Computed values

Task: estimate the DFT-r2SCAN result for V_N near the interfaces of SiO2 on polar-terminated GaN (3.2 Å into the GaN from interface 2, the N face, (000-1), of GaN against SiO2, at a site bonded to 4 Ga, Fermi level at the VBM of GaN, against N2 molecules) (remark: one site in one model; not checked against measurements).
Answer: formation energy, charge state +1 1.58 eV, formation energy, charge state 0 3.95 eV and formation energy, charge state -1 6.28 eV

Task: estimate the r2SCAN+rVV10 on rev-vdW-DF2 geometries result for an ordered monolayer of the alkyne C6H10 (R-C≡CH → RCC* + ½ H2, R = butyl) on bare Pt(111) (5 molecules per nm², 1 per cell) (remark: this kind of calculation missed its lab check; such changes were mostly too negative).
Answer: work function change upon coating -2.31 eV

Task: estimate the r2SCAN+rVV10 with HSE06 band edges result for K on Cd's site in wurtzite CdSe (P63mc) (with the pure elements as reservoirs) (remark: not converged with the cell's size; not checked against measurements).
Answer: formation energy for E_F in the middle of the band gap 0.58 eV and most stable charge state with the Fermi level at midgap -1 e

Q: What does DFT-HSE06 give for the point defect Ta_Zn in ordered Mg0.25Zn0.75Se (P-43m) (an ordered alloy)?
A: The nearest-neighbour distance d_NN of Ta (neighbour: Se), charge +3 is 2.42 Å, the Ta displacement from the ideal lattice site, charge state +3 is 0.02 Å, the nearest-neighbour distance d_NN of Ta (neighbour: Se), charge +2 is 2.47 Å, the Ta displacement from the ideal lattice site, charge state +2 is 0.01 Å, the nearest-neighbour distance d_NN of Ta (neighbour: Se), charge +1 is 2.53 Å and the Ta displacement from the ideal lattice site, charge state +1 is 0.01 Å.

Q: What does DD-r2SCAN give for the point defect C_N in sinoite (Si2N2O) (net spin 1 μB at charge 0 and 0 μB at charge -1) (remark: such barriers missed their lab check, and real ones can be far lower)?
A: The ΔE_b for hole capture, q = -1 (classical, from potential energy curves along the configuration coordinate) is 1.92 eV and the Marcus hole-capture barrier, q = -1 is 1.72 eV.

Task: estimate the HSE06 on r2SCAN geometries result for Zr-substituted α-Ga2O3 (R-3c) ([Zr] = 1.3×10²¹ cm⁻³, 3.12% of Ga sites) (periodic array of neutral dopants, at the undoped r2SCAN lattice, no spin-orbit coupling) (remark: not checked against measurements).
Answer: v_doped/v_undoped (band velocity at the Fermi surface, supercell folding corrected) 0.99, spectral weight retained by the unfolded band at E_F 95 %, Zr-derived fraction of the band at the Fermi level E_F 1.7 % and replaced-atom character of the undoped band at the Fermi surface 1.6 %

Q: What does rev-vdW-DF2 on r2SCAN+rVV10 geometries give for one Cl2 molecule in bond-switch-generated a-SiO2 of normal density (remark: not checked against measurements; the glass is a bond-switching model)?
A: The E_sol (most stable site, vs. free gas, < 0 if bound, median of 5 cells) is -0.43 eV.

Task: estimate the HSE06 ΔSCF on HSE06+D3(BJ) geometries result for an O atom (bonded to 2 Hf at 1.93 to 1.96 Å with an angle of 139°; 3.7 Å from the defect's centre; 6.6 Å into the amorphous HfO2 from the other interface) at an O vacancy (charge 0; 6.2 Å into the amorphous HfO2 from the interface) in a stack of 1L WS2 covered by amorphous HfO2 (remark: atoms' shifts narrowly missed their lab check; one small model of the interface).
Answer: O 1s chemical shift from the average binding energy in the bulk-like region of the amorphous HfO2 in the absence of the defect -0.64 eV

Task: estimate the r2SCAN+rVV10 + transition-state theory with a kT/h prefactor result for a regular aluminum–oxygen bond near the interface of amorphous Al2O3 on SnO(001) (0.4 Å into the amorphous Al2O3 from interface 1, total charge 0, reaction: Al-O + H2 → Al-H + H-O) (remark: one path at one site in one model; an end point may not be fully relaxed; may include a change elsewhere in the stack; not checked against measurements).
Answer: log10 of the ZPE-corrected forward rate constant in s⁻¹ at 125 °C 9.6 and log10 of the ZPE-corrected forward rate constant in s⁻¹ at 400 °C 11.2

Q: What does r2SCAN on HSE06 geometries give for As_Si–Be_Si in 4H-SiC (P63mc) (4H polytype, charge 0, spin 1/2, on the hexagonal site of Si and the quasi-cubic site of Si, about C1 symmetry, nucleus: Si with 4 C at 1.86 to 1.90 Å, 1.86 Å from the atom with the most spin, the 2nd highest in isotropic coupling's size of 3 such)?
A: The net spin within the atom's Voronoi cell is 0.003 electrons.

Q: What does PBE0-D3(BJ)//ωB97X-D3(BJ) give for the gas-phase protolysis Hf(N(CH3)2)4 + H2O2 → Hf(N(CH3)2)3(OOH) + HN(CH3)2 (remark: the same calculation in ωB97M-V missed its lab check on activation energies; part of the path wasn't followed, so the barrier may be higher)?
A: The enthalpy of activation at 298 K (singlet pathway, from separated reactants) is -56.4 kJ mol⁻¹.

Task: estimate the optB88-vdW//rev-vdW-DF2 result for the surface reaction MoBr4(ads) + SiH3(ads) → MoBr3(ads) + SiH3Br(ads) on Si-terminated Mo5Si3(110) (remark: this method puts whole depositions too far uphill).
Answer: ΔE_rxn (species adsorbed separately) -1.01 eV